Formula  Space group  Case  Theory  Remark  Surface energy [J/m²]  measured
α-cristobalite germania(0 0 1)  P41212  11.0 Å thick film  PBE+D3(BJ)  -  1.58  -
marcasite-type copper diselenide(1 0 0)  -  7.6 Å thick film  revPBE  doubtful: it includes the strain energy of another functional's geometry  0.36  -
Ta2AsP  Imm2  (010) surface, 3.4 Å film  DFT (PBE)  -  1.75  -
NaLiAl2O4  C2/m  (010) surface, 7.1 Å film  DFT (PBE)  doubtful: it includes the strain energy of another functional's geometry  1.63  -
CsO3Cl(1 0 0)  Pmn21  16.4 Å thick film  r2SCAN meta-GGA  doubtful: it includes the strain energy of another functional's geometry  0.18  -
zinc-blende gallium(III) phosphide(1 1 0)  F-43m  5.8 Å thick film  DFT (PBEsol)  -  0.93  surface energy 0.94 J/m² ((110) face, fracture energy, fracture experiments)
ordered Ni2Ge0.5Si0.5(0 1 0)  Pmn21  5.0 Å thick film  DFT (PBEsol)  -  2.09  -
Au5CuSn6  P-3m1  (10-10) surface, 7.6 Å film  DFT (PBE)  -  0.58  -
TiSiGe  Fdd2  (100) surface, 4.9 Å film  DFT-LDA  -  1.53  -
Al2Ga(0 0 1)  C2/m  9.4 Å thick film  PET-OMAD-S (machine-learned potential)  -  0.77  -
ordered Cd0.5Zn0.5S(11-20)  P3m1  7.9 Å thick film  PBE+D3  doubtful: it includes the strain energy of another functional's geometry  0.51  -
reidite (zirconium orthosilicate)  -  (0 0 1) facet, 7.8 Å thick film  DFT (PBE)  doubtful: it includes the strain energy of another functional's geometry  0.79  -
CuPtO2(1 1 0)  Pmna  9.9 Å thick film  r2SCAN meta-GGA  doubtful: it includes the strain energy of another functional's geometry  1.45  -
rock-salt ScN  Fm-3m  (001) surface, 15.8 Å film  r2SCAN meta-GGA  -  1.37  -
Cd5S3Se2  R3m  (11-20) surface, 8.4 Å film  DFT (PBEsol)  -  0.37  -
hafnium indium carbide MAX phase(10-10)  -  5.8 Å thick film  DFT (PBE)  -  2.12  -
body-centered cubic gold(0 0 1)  -  14.9 Å thick film  PW91  doubtful: it includes the strain energy of another functional's geometry  1.01  Au (Fm-3m): mean surface energy 1.37 J/m² (in ultra high vacuum or helium)
NiIrGe2(1 0 0)  Pmn21  7.2 Å thick film  DFT (PBEsol)  -  1.85  -
BeLiAs(1 0 0)  P4/nmm  7.5 Å thick film  DFT (PBE)  doubtful: it includes the strain energy of another functional's geometry  0.59  -
HfTi4N5  Immm  (001) surface, 22.9 Å film  PET-MAD-S 1.6 (machine-learned potential)  -  3.03  -
Co2PtSi6(0 0 1)  Immm  11.4 Å thick film  DFT (PBE)  doubtful: it includes the strain energy of another functional's geometry  1.75  -
AlGaS3(0 0 1)  C2/m  13.8 Å thick film  CHGNet 0.3.0 (machine-learned potential)  -  0.42  -
ordered Hf0.5Ti0.5Si2(0 0 1)  C2/m  7.2 Å thick film  DFT (PBE)  -  1.57  -
ordered AlP0.5Sb0.5(11-20)  P3m1  8.2 Å thick film  DFT (PBEsol)  -  0.54  -